DFT results

## La3YLu4O12 in Pm
r2SCAN results
calculated band gap: 4.86 eV

## In2AlTe4 in I-42m
HSE06 results
calculated band gap: 0.00 eV

## Y6Zn5Al in Cmmm, (010) surface, 7.5 Å film
HSE06 results
calculated band gap: 0.00 eV

## BaCu2P4 in Fddd
HSE06 results
calculated band gap: 0.00 eV